Simulation summary

At the HSE06 level, Zn3BiClI2 in Pm shows an electron effective mass m* of 0.14 m_e. According to PBEsol, GaAl2As2P in Cm, #8 has an average volume per atom of 21.9 Å^3/atom. At the SCAN level, ZrTiPd2Cu2Al2 in P-4m2, #115 shows an electronic density of states near the Fermi level (within about 0.2 eV) of 0.429 states/eV per atom. According to HSE06, MgAg2SnSe4 (magnesium silver tin selenide) in I-42m, #121 ((100) plane strained biaxially by +0.5%) has an average volume per atom of 27.7 Å^3/atom. According to PET-OMat-S (machine-learned potential), Mg2Hg5STe6 in R3m, #160 has an average volume per atom of 34.7 Å^3/atom. At the r2SCAN level, Mg4LaAg in P4/mmm shows a min. optical phonon freq. at Γ (imag. as negative) of 63.85 cm⁻¹. According to r2SCAN, Mg2CdZnTe4 (magnesium cadmium zinc telluride) in Amm2, #38 has a lattice constant a of 4.520 angstrom, a lattice parameter b of 9.064 angstrom, a length of lattice vector c of 12.81 angstrom, a ρ of 4.661 g/cc and a mean nearest-neighbour distance of 2.731 angstrom. According to SCAN, RbMgAgTe2 (rubidium magnesium silver telluride) in I-4m2, #119 (+0.5% [001] uniaxial strain) has an average volume per atom of 31.8 Å^3/atom.